Computed values

scalar-relativistic LDA run on single gas-phase pair of neutral S and Os atoms, lowest electronic state found, head-on collision, vs. center-of-mass energy (remark: not checked against measurements; lacks spin-orbit coupling, which matters here) finished: minimum interatomic separation R_min in a collision at 1 eV = 1.555 Å, minimum interatomic separation R_min in a collision at 3 eV = 1.516 Å, minimum interatomic separation R_min in a collision at 10 eV = 1.416 Å, minimum interatomic separation R_min in a collision at 30 eV = 1.260 Å, minimum interatomic separation R_min in a collision at 100 eV = 1.037 Å
HSE06 run on Zr₅Te₄ (I4/m), at the r2SCAN equilibrium geometry finished: specific Sharvin conductance, (001) plane = 0.295 ×10¹⁵ S/m², specific Sharvin conductance, (100) plane = 0.305 ×10¹⁵ S/m², specific Sharvin conductance, (110) plane = 0.301 ×10¹⁵ S/m², specific Sharvin conductance, (101) plane = 0.294 ×10¹⁵ S/m², specific Sharvin conductance, (111) plane = 0.293 ×10¹⁵ S/m²